* gas-phase dissociative ionization e⁻ + GaH2Ph → GaHPh + H⁺ + 2 e⁻: r2SCAN-D4//ωB97X-D3(BJ) (remark: not checked against measurements) thermochemical reaction threshold ΔE(0 K) 16.96 eV
* the gas-phase dissociative electron attachment e⁻ + NbMe3 → NbMe2⁻ + CH3: r2SCAN-D4//ωB97X-D3(BJ) (remark: not checked against measurements; a ground state's spin is unsure) thermochemical reaction threshold ΔE(0 K) 1.92 eV
* the gas-phase dissociative ionization e⁻ + HfCp(OH) → HfCp⁺ + OH + 2 e⁻: ωB97M-V//ωB97X-D3(BJ) (remark: not checked against measurements; spin-contaminated; a ground state's spin is unsure) thermochemical reaction threshold ΔE(0 K) 11.72 eV
* gas-phase ion-pair formation e⁻ + Si(nBu)Cl3 → SiCl3⁻ + nBu⁺ (rearranged) + e⁻: r2SCAN-D4//ωB97X-D3(BJ) (remark: not checked against measurements) thermochemical reaction threshold ΔE(0 K) 7.96 eV
* electron-impact ion-pair formation of Sc⁺ and Br⁻ from gas-phase ScBr: ωB97M-V//ωB97X-D3(BJ) (remark: not checked against measurements; a ground state's spin is unsure) thermochemical reaction threshold ΔE(0 K) 6.93 eV
* gas-phase dissociative electron attachment e⁻ + CHCl=CHCl → CHClCH + Cl⁻, parent molecule: (Z)-1,2-dichloroethylene: PBE0-D3(BJ)//ωB97X-D3(BJ) (remark: not checked against measurements) thermochemical reaction threshold ΔE(0 K) 0.51 eV
* process AsN(g) + e⁻ → As(g) + N⁺(g) + 2e⁻, parent molecule: arsenic mononitride: B2GP-PLYP-D3(BJ)//ωB97X-D3(BJ) (remark: this method's mean absolute error is over its lab check's limit) thermochemical reaction threshold ΔE(0 K) 19.38 eV
* gas-phase dissociative ionization e⁻ + RhCp(CO)(py) → RhCp(CO) + pyridine⁺ + 2 e⁻, py: pyridine: PBE0-D3(BJ)//ωB97X-D3(BJ) (remark: not checked against measurements; a ground state's spin is unsure) thermochemical reaction threshold ΔE(0 K) 10.46 eV
* the gas-phase dissociative ionization e⁻ + SnF2Cl → SnFCl + F⁺ + 2 e⁻: r2SCAN-D4//ωB97X-D3(BJ) (remark: not checked against measurements) thermochemical reaction threshold ΔE(0 K) 20.46 eV
* gas-phase dissociative ionization e⁻ + MoCl(OEt) → Mo(OEt)⁺ + Cl + 2 e⁻: ωB97M-V//ωB97X-D3(BJ) (remark: not checked against measurements) thermochemical reaction threshold ΔE(0 K) 11.37 eV
* NH2⁻ + SiF(NH2)2 fragmentation channel in DEA to gaseous SiF(NH2)3: CCSD(T)//ωB97X-D3(BJ) (remark: not checked against measurements) thermochemical reaction threshold ΔE(0 K) 4.20 eV
* the gas-phase dissociative electron attachment e⁻ + PH2(SMe) → PH2⁻ + SMe: CCSD(T)//ωB97X-D3(BJ) (remark: not checked against measurements) thermochemical reaction threshold ΔE(0 K) 1.47 eV
* the gas-phase ion-pair formation e⁻ + NHMe → NMe⁺ (rearranged) + H⁻ + e⁻, parent molecule: methylaminyl radical: ωB97M-V//ωB97X-D3(BJ) (remark: not checked against measurements) thermochemical reaction threshold ΔE(0 K) 10.37 eV
* gas-phase dissociative electron attachment e⁻ + Si(NHMe) → Si⁻ + NHMe: ωB97M-V//ωB97X-D3(BJ) (remark: not checked against measurements) thermochemical reaction threshold ΔE(0 K) 2.91 eV
* gas-phase dissociative ionization e⁻ + MoCl3(OMe) → MoCl3 + OCH3⁺ (rearranged) + 2 e⁻: CCSD(T)//ωB97X-D3(BJ) (remark: not checked against measurements) thermochemical reaction threshold ΔE(0 K) 10.49 eV
* gas-phase ion-pair formation e⁻ + BCl(OMe) → BCl⁻ + OCH3⁺ (rearranged) + e⁻: ωB97M-V//ωB97X-D3(BJ) (remark: not checked against measurements) thermochemical reaction threshold ΔE(0 K) 11.30 eV
* gas-phase dissociative ionization e⁻ + SnCl(NMe2) → SnCl + NMe2⁺ + 2 e⁻: CCSD(T)//ωB97X-D3(BJ) (remark: not checked against measurements; a ground state's spin is unsure; the ion is taken intact, though it has a lower isomer) thermochemical reaction threshold ΔE(0 K) 11.82 eV
* gas-phase TiCl4⁺ production via e⁻ + TiCl4(PH3) → TiCl4⁺ + PH3 + 2e⁻: B2GP-PLYP-D3(BJ)//ωB97X-D3(BJ) (remark: not checked against measurements) thermochemical reaction threshold ΔE(0 K) 11.53 eV
* H⁻ + Si(NH2)3⁺ ion-pair channel of gas-phase SiH(NH2)3 under electron impact: ωB97M-V//ωB97X-D3(BJ) (remark: not checked against measurements) thermochemical reaction threshold ΔE(0 K) 8.55 eV
* gas-phase dissociative electron attachment e⁻ + ZnH(SMe) → Zn(SMe)⁻ + H: PBE0-D3(BJ)//ωB97X-D3(BJ) (remark: not checked against measurements) thermochemical reaction threshold ΔE(0 K) 1.58 eV
* gas-phase dissociative electron attachment e⁻ + n-C4F9 → C2F5⁻ + C2F4, parent molecule: nonafluorobutyl radical: r2SCAN-D4//ωB97X-D3(BJ) (remark: not checked against measurements) thermochemical reaction threshold ΔE(0 K) -0.05 eV
* the gas-phase dissociative electron attachment e⁻ + OCH3 → HCHO + H⁻, parent molecule: methoxy radical: CCSD(T)//ωB97X-D3(BJ) (remark: not checked against measurements) thermochemical reaction threshold ΔE(0 K) 0.13 eV
* gas-phase ion-pair process e⁻ + SiH3(NCO) → SiH3⁺ + NCO⁻ + e⁻: CCSD(T)//ωB97X-D3(BJ) (remark: not checked against measurements) thermochemical reaction threshold ΔE(0 K) 9.47 eV
* gas-phase dissociative ionization e⁻ + ZrCl2(OiPr) → ZrCl(OiPr) + Cl⁺ + 2 e⁻: r2SCAN-D4//ωB97X-D3(BJ) (remark: not checked against measurements; a ground state's spin is unsure) thermochemical reaction threshold ΔE(0 K) 18.43 eV
* AlH(OSiH3)⁺ + H + 2e⁻ channel in electron ionization of gaseous AlH2(OSiH3): PBE0-D3(BJ)//ωB97X-D3(BJ) (remark: not checked against measurements) thermochemical reaction threshold ΔE(0 K) 10.47 eV
* the gas-phase dissociative ionization e⁻ + CClBrI2 → CClI2 + Br⁺ + 2 e⁻: r2SCAN-D4//ωB97X-D3(BJ) thermochemical reaction threshold ΔE(0 K) 13.83 eV
* gas-phase dissociative ionization e⁻ + Al(vinyl)3 → Al(vinyl)2 + C2H3⁺ + 2 e⁻: ωB97M-V//ωB97X-D3(BJ) (remark: not checked against measurements) thermochemical reaction threshold ΔE(0 K) 12.50 eV
* the gas-phase dissociative electron attachment e⁻ + GaCl2(AsH3) → GaCl(AsH3)⁻ + Cl: r2SCAN-D4//ωB97X-D3(BJ) (remark: not checked against measurements) thermochemical reaction threshold ΔE(0 K) 2.11 eV
* gas-phase dissociative ionization e⁻ + Ru(CO)4(CNMe) → Ru(CO)3(CNMe)⁺ + CO + 2 e⁻, CNMe: methyl isocyanide: ωB97M-V//ωB97X-D3(BJ) (remark: not checked against measurements; far from the other functionals) thermochemical reaction threshold ΔE(0 K) 7.64 eV
* the gas-phase dissociative ionization e⁻ + ZnEt(NCO) → ZnEt⁺ + NCO + 2 e⁻: CCSD(T)//ωB97X-D3(BJ) (remark: not checked against measurements) thermochemical reaction threshold ΔE(0 K) 11.68 eV
* gas-phase dissociative ionization e⁻ + EtOH → CH2OH + CH3⁺ + 2 e⁻, parent molecule: ethanol: PBE0-D3(BJ)//ωB97X-D3(BJ) thermochemical reaction threshold ΔE(0 K) 13.56 eV
* the gas-phase dissociative ionization e⁻ + In(O)Me → InO⁺ (as loosely held pieces) + CH3 + 2 e⁻: CCSD(T)//ωB97X-D3(BJ) (remark: not checked against measurements; a large triples correction) thermochemical reaction threshold ΔE(0 K) 11.20 eV